Computed values

Al(CH3)3 adsorbed on Al/Ni-terminated NiAl(110) precovered with 7.5 Cl per nm² (0.94 nm² cell) was studied in optB88-vdW//rev-vdW-DF2 (remark: a rough estimate, and no saddle), where its energy to press the molecule through the layer, relative to the gas equals 0.13 eV.

H2* on CO-precovered Mo(110), 12.5 CO nm⁻² (periodic surface cell of 1.12 square nanometres) was studied in r²SCAN+rVV10//rev-vdW-DF2 (remark: a rough estimate, and no saddle), where its energy to press the molecule through the layer, relative to the gas equals 0.04 eV.

SiH4 on Co/Si-terminated CoSi(100) in the presence of preadsorbed chlorine (8.5 × 10¹⁴ atoms/cm²) (periodic surface cell of 1.17 square nanometres) was studied in rev-vdW-DF2 (remark: a rough estimate, and no saddle), where its energy to press the molecule through the layer, relative to the gas equals 0.29 eV.

Si3H8 adsorbed on Si-terminated TaSi2(10-12) precovered with 9.2 Cl per nm² (periodic surface cell of 1.53 square nanometres) was studied in RPBE//rev-vdW-DF2 (remark: may include a further rebuilding of the surface; the layer is metastable; a rough estimate, and no saddle; the path's top lies elsewhere), where its energy to press the molecule through the layer, relative to the gas equals 3.53 eV.